Computed values

With LDA, we obtain for hafnium monosilicide (HfSi) (Cmmm, orthorhombic) a ρ_calc of 10.31 g cm⁻³, an average nearest-neighbor distance of 2.697 Å, a unit-cell edge length a of 3.815 Å, a cell length b of 4.573 Å, a c-axis lattice parameter of 3.813 Å and a mean bond length between the Hf site and its 12 nearest neighbours of 2.884 Å. As measured, HfSi (FeB type, Pnma) has a density of 10.27 g/cm³.